PBEsol run on Pt2 S1 Se5 V1 [P3m1], using the TaPt₂SSe₅ cell parameters finished: magnetization M = 0.13 μ_B/atom
PET-OMat-S (machine-learned potential) run on Ca1 Pt2 Si1 Zn1 [P4/nmm] (remark: without LO-TO splitting) finished: highest-frequency Γ mode without LO–TO splitting = 395 cm-1